| Formula | Space group | Method | Result |
|---|---|---|---|
| W2N3 | P63/mmc | r²SCAN+rVV10 | mean interband ε2 from 800 to 2500 nm 3.6 |
| TlScIn<sub>2</sub>Br<sub>6</sub> | R-3, No. 148 | r²SCAN+rVV10 | mean electron mass 1.20 electron masses |
| ZrAuAl | P-62m, No. 189 | r2SCAN meta-GGA | states at Fermi level with spin-orbit coupling 0.32 per eV per atom |
| α-K<sub>2</sub>TaF<sub>7</sub> | - | HSE06 hybrid DFT | calculated band gap 7.96 eV |
| Zr<sub>4</sub>InGeC<sub>2</sub> | P-6m2, No. 187 | r2SCAN meta-GGA | reflectance (450 nm) 44 %; reflectance (550 nm) 50 %; reflectance (633 nm) 52 %; reflectance (650 nm) 52 % |
| ZnBeTe<sub>2</sub> | Pmn2<sub>1</sub>, No. 31 | r²SCAN+rVV10 | mean Bader basin volume (Zn) 16.2 Å³; mean Bader basin volume (Be) 3.2 Å³; mean Bader basin volume (Te) 40.7 Å³ |
| CaLa<sub>4</sub>P<sub>5</sub> | Immm, No. 71 | r²SCAN+rVV10 | permittivity at 633 nm (ε1) 4.9; permittivity at 633 nm (ε2) 5.8 |
| Ir<sub>2</sub>MoAl | P4/mmm, No. 123 | r2SCAN meta-GGA | absorption of a small sphere in water (400 to 700 nm) 9.3 μm²/μm³; absorption of a small sphere in water (700 to 1350 nm) 4.5 μm²/μm³ |
| ordered CdTe<sub>0.25</sub>S<sub>0.75</sub> | R3m, No. 160 | r²SCAN+rVV10 | bulk over shear modulus 3.68; longitudinal sound speed 3.85 km/s; transverse sound speed 1.72 km/s; mean sound speed 1.94 km/s; Debye temperature 192 K; minimum lattice thermal conductivity 0.45 W/(m K) |
| BaGeSiS<sub>4</sub> | P2<sub>1</sub>/m, No. 11 | r²SCAN+rVV10 | mean Bader basin volume (Ba) 26.6 Å³; mean Bader basin volume (Ge) 21.4 Å³; mean Bader basin volume (Si) 5.5 Å³; mean Bader basin volume (S) 31.0 Å³ |
| Pb(PF<sub>6</sub>)Br | P1, No. 1 | r²SCAN shifted to the HSE06 gap+SOC | refractive index at long wavelengths 1.77; electronic permittivity 3.12; refractive index at 589 nm 1.83; birefringence at long wavelengths 0.287; birefringence at 589 nm 0.364; Abbe number 15 |
| Tb<sub>3</sub>Mn<sub>3</sub>Ga<sub>2</sub>Si | P-62m, No. 189 | r2SCAN meta-GGA | plasma frequency 1.66 eV; rms Fermi velocity 2.06 ×10⁵ m/s; resistivity times mean free path 43.8 ×10⁻¹⁶ Ω m²; lowest plasma frequency 0.87 eV; highest plasma frequency 2.59 eV; resistivity times mean free path along best axis 20.0 ×10⁻¹⁶ Ω m² |
| Bi<sub>2</sub>N<sub>2</sub>Se<sub>3</sub> | P-1, No. 2 | r²SCAN+rVV10 | mean electron mass 0.20 electron masses |
| AgBiCu<sub>2</sub>F<sub>8</sub> | I422, No. 97 | r²SCAN shifted to the HSE06 gap | refractive index at long wavelengths 1.68; electronic permittivity 2.83; refractive index at 589 nm 1.71; birefringence at long wavelengths 0.036; birefringence at 589 nm 0.044; Abbe number 29 |
| TlMnTeO6 | P312 | r2SCAN meta-GGA | mean Bader charge (Tl) 1.35 e; mean Bader charge (Mn) 1.97 e; mean Bader charge (Te) 3.37 e; mean Bader charge (O) -1.12 e |
| AgAsS<sub>2</sub> | C2/c, No. 15 | r2SCAN meta-GGA | bulk modulus 23 GPa |